Computed values

Compound	Space group	Case	Functional	Calculated smallest direct gap [eV]
Sc2Ge2Se2S3	#156	+1% (0001) biaxial strain	PBEsol0	1.909